First-principles data

| formula | space group | system | method | remark | result |
|---|---|---|---|---|---|
| bond-breaking step that turns adsorbed CH₃CH(CH₃)NCCHN into adsorbed CH₃C(CH₃)NCCHN plus hydrogen adatom on Al/Co-terminated CoAl(110) | - | - | harmonic transition-state theory on rev-vdW-DF2 | this method missed its lab check on barriers | log10(kf/s⁻¹) at 200 °C 6.1; log10(kf/s⁻¹) at 300 °C 7.3; log10(kf/s⁻¹) at 400 °C 8.1; log10 of the reverse rate coefficient in s⁻¹ per surface site at 300 °C, for unit coverages of the reacting species 0.4 |
| rutile SnO₂ | - | Ti-for-Sn substitution (Ti_Sn), neutral defects, 1 × 10²⁰ cm⁻³, 300 K, RTA | PBEsol (partly with r²SCAN force constants) + T-matrix and Boltzmann transport | the same calculation in r2SCAN missed its lab check | frequency up to which the spectral thermal conductivity integrates to 50% of κ_lat 2.8 THz; MFP at the 50% point of the phonon thermal conductivity accumulation function 63 nm |
| bare Cr2O3(01-12) | - | reaction Cr* + CH3SH(g) → Cr(SCH3)* + H* (on O) at a top Cr atom (originally bonded to 5 O), 1.32 nm² cell | r²SCAN+rVV10 | not checked against measurements | ligand uptake energy (negative = exothermic) -1.60 eV |
| gas-phase DEA reaction SiH₃(OCH₂CF₃) + e⁻ → SiH₂(OCH₂CF₃)⁻ + H | - | - | CCSD(T)//ωB97X-D3(BJ) | not checked against measurements | thermochemical threshold at 0 K 2.15 eV |
| β-Si3N4(0001) with 6.0 OH and 6.0 NH per nm² | - | Mo(CO)6 adsorbed, 1.50 nm² cell | rev-vdW-DF2//r²SCAN+rVV10 | not checked against measurements; the slab has a lower form | molecular adsorption energy (negative if bound) -0.49 eV |
| beta-Ga₂O₃ | - | complex formed by a missing Ga atom and an Al-for-Ga substitution (v_Ga–Al_Ga), charge -1, spin 1, on the Ga site with 4 O at a mean 1.84 Å and the Ga site with 4 O at a mean 1.84 Å, about C2h symmetry, nucleus: Ga with 4 O at 1.82 to 1.86 Å, 4.28 Å from the atom with the most spin, mean of 2 alike | PBEsol on HSE06 geometries | - | nuclear quadrupole coupling constant (NQCC) of gallium-69 15.0 MHz; Voronoi atomic spin population ρ 0.000 electrons |
| C₂H₅* on W(110) | - | simulation cell of 1.14 nm² in the surface plane | rev-vdW-DF2 | a forced packing, past saturation | work function for an areal density of 9.7 adsorbates per nm² 3.13 eV; mean Bader charge per adsorbate at 9.7 per nm² -0.48 e; work function for an areal density of 10.5 adsorbates per nm² 3.18 eV; mean Bader charge per adsorbate at 10.5 per nm² -0.47 e |
| pristine Pt(111) | - | H2 adsorbed on a full inhibitor layer of (dimethylamino)trimethylsilane (bound by SiMe3(NMe2) → SiC5H14N* + ½ H2; 1.8 per nm²), lateral cell area: 1.67 nm² | r²SCAN+rVV10 | this method missed its lab check on layers' densities and losses | molecular adsorption energy (negative if bound) -0.05 eV |
| the gas-phase dissociative ionization e⁻ + SiMe3Cl → SiMe3 + Cl⁺ + 2 e⁻ | - | - | CCSD(T)//ωB97X-D3(BJ) | not checked against measurements | thermochemical threshold at 0 K 17.94 eV |
| gallium zinc oxide (amorphous, 1 Ga per 1 Zn) | - | Ga atom (with a share of the trapped electrons; neighbours O at 1.82, 1.88 and 1.91 Å; nearest metal Zn at 2.57 Å; 1.77 Å from the defect) at an O vacancy (charge 0; the missing O was bonded to 2 Ga and 2 Zn; nearest metals Zn at 1.7 Å, Ga at 1.8 Å, Ga at 1.8 Å, Zn at 2.6 Å and Zn at 3.1 Å) | DFT (r2SCAN) | such values missed their lab check; a learned potential made the glass | gallium-71 quadrupolar coupling C_Q -11.6 MHz; η (EFG) 0.52 |
| hydroxylated wurtzite ZnO(0001) (5.6 bridging OH/nm²) | - | N atom (bonded to 2 H and C, and to Zn of the surface; donating 2 H bonds to O) of intact adsorbed aniline, at a coverage of 0.92/nm² | r²SCAN+rVV10 | the slab has an unscreened polarization field; a bond of the surface opens | N-H bond distance 1.03 Å; N-C bond distance 1.39 Å; nitrogen–zinc bond distance to the surface 2.17 Å; r(H···O) of the shortest donated H-bond 1.93 Å; height z (z = 0 at the top heavy atom of the adsorbate-free surface) 0.6 Å |
| polar o-HfO₂ (Pca21) with 12.5% Al on the cation sublattice, 3.12% compensating vacancies on the O sublattice and sequential dopant filling of neighboring cation planes normal to the a axis | - | zero stress, Hf₂₈Al₄O₆₂ supercell, homogeneous switching with the polar and spacer layers exchanging roles | DFT (r2SCAN) | the same calculation in r2SCAN+rVV10 missed its lab check; real films switch at far lower fields | Ec,int from the path's maximum slope, forward direction 9.5 MV/cm; backward intrinsic coercive field (maximum-slope estimate from the switching path) 8.9 MV/cm |
| hydrogen-passivated Si(100)-2×1 surface with a single H on every dimer atom | - | surface Si atom (bonded to H and 3 Si, and to B of the adsorbate; 0.1 Å below the adsorbate-free surface's top heavy atom) beside intact adsorbed BH3, at a coverage of 0.85/nm² | r²SCAN on r²SCAN+rVV10 geometries | - | ground-state partial charge on Si from Bader analysis 0.59 e; net Bader charge of the core-ionized silicon atom, core-hole charge included -0.69 e |
| gaseous GaBr3(SMe2) | - | name: tribromo(dimethyl sulfide)gallium | ωB97X-D3(BJ) | - | widest Br–Ga–S angle 103 deg |
| reaction Ti(N(CH3)2)4(g) + 3 [Al(CH3)2Cl]2(g) + 5/2 H2(g) → Al3Ti(s) + 3 Al(CH3)Cl2(g) + 4 CH3NCH2(g) + 9 CH4(g) | - | - | ωB97M(2) with measured sublimation enthalpies and rev-vdW-DF2's formation energy of the solid | the same calculation in ωB97M-V missed its lab check | change in enthalpy on reaction, ΔH, at 298 K 3.48 eV |
| otherwise H-covered 4H-SiC(11-20) | - | band of the C-Si stretch of SiH3 bonded to C (mixed with the motion of the slab's own bonds; one mode per cell) at the reacting site after the step SiH4(g) → SiH3* + H* (at two bonded surface atoms (bare Si and bare C)), 1.1 nm² cell | rev-vdW-DF2 | the product may have lower forms | ω_harm 740 cm⁻¹ |
| bare GaN(10-10) | - | reaction Al (adatom) + Ga (top layer) → Al (top layer) + Ga (adatom) (incorporation of an adatom), 1.32 nm² slab cell | HSE06-D3(BJ)//r²SCAN+rVV10 | not checked against measurements | E_inc (negative = favorable) -1.67 eV |
| WSi₂ | I4/mmm, No. 139 | C11b, [100](010) shear, all other σij = 0 | DFT (r2SCAN) | - | d(W–Si) of the most stretched bond at shear strain γ = 0% 2.610 Å; d(W–Si) of the most stretched bond at shear strain γ = 1.4% 2.624 Å; d(W–Si) of the most stretched bond at shear strain γ = 3.5% 2.647 Å; d(W–Si) of the most stretched bond at shear strain γ = 7% 2.687 Å; d(W–Si) of the most stretched bond at shear strain γ = 10.5% 2.730 Å; d(W–Si) of the most stretched bond at shear strain γ = 14% 2.776 Å |
| TiN(100)-supported Ag_4 cluster (bare support) | - | lowest-lying isomer found, unreacted with the support | DFT (PBEsol) | the same calculation in r2SCAN+rVV10 missed its lab check; a larger cell may hold a lower, longer shape | energy per atom to break the cluster up completely into isolated adatoms on the surface 0.58 eV; energy to remove one atom from the cluster as an isolated adatom 1.01 eV; energy per metal atom referenced to the bulk phase of the metal 1.04 eV; mean adsorption energy per atom relative to free atoms (positive = exothermic) 2.04 eV; fragmentation energy into adsorbed clusters of 2 and 2 atoms 1.44 eV |
| clean NiSi(010) slab (Miller indices referred to the Pnma cell with b shortest) | - | surface Si atom (bonded to 4 Ni and Si, and to F of the adsorbate; 0.1 Å above the adsorbate-free surface's top heavy atom) beside reacted HF (split into F (on Si) and H (on Si)), at a coverage of 0.89/nm² | r²SCAN+rVV10 | the thin slab distorts; the surface is metastable, as it has a lower form; other products may be lower | shortest Si–Ni bond 2.26 Å; Si-Ni bond length (max) 2.43 Å; Si–Si bond length 2.49 Å; length of the Si-F bond to the adsorbed species 1.61 Å |
| interstitial H in amorphous In-Ga oxide (In:Ga = 1:2) | - | - | HSE06 (relaxed in HSE06) + transition-state theory with r²SCAN prefactors | a learned potential made the glass; the activation energy is too high, to judge by measurements | σEa of the defect diffusion coefficient over samples, charge +1, 100 to 400 °C 0.18 eV |
| gaseous Ru(Me-amd) | - | name: (N,N'-dimethylacetamidinato)ruthenium | binary-encounter-Bethe (BEB) theory on Hartree-Fock orbitals with an ωB97M-V threshold | not checked against measurements; its ionization threshold is unsure; Hartree-Fock's electronic state may differ from DFT's; a ground state's spin is unsure | total electron impact ionisation cross-section at 50 eV 20.8 Å²; total electron impact ionisation cross-section at 70 eV 21.8 Å²; total electron impact ionisation cross-section at 100 eV 21.3 Å²; total electron impact ionisation cross-section at 200 eV 17.0 Å²; total electron impact ionisation cross-section at 500 eV 10.1 Å²; total electron impact ionisation cross-section at 1000 eV 6.11 Å² |
| fluorosilicate glass (SiOF) with 7% F (modelled as Si36F8O68) | - | one H2O molecule, at one cell's lowest site, centred 2.64 Å from the nearest atom of the undisturbed glass, closest contact H to O 1.91 Å | rev-vdW-DF2 on r²SCAN+rVV10 geometries | not checked against measurements; the glass is a bond-switching model | binding energy of the dissolved species in the host (free gas as zero, negative if bound) -0.40 eV |
| gaseous SeO2Cl | - | name: chlorodioxoselenium | B2GP-PLYP-D3(BJ)//ωB97X-D3(BJ) | not checked against measurements | ionization energy without geometry relaxation 11.74 eV; adiabatic IP (cation undergoes rearrangement) 9.61 eV; EA_vert 3.94 eV; VDE of the anion 4.86 eV |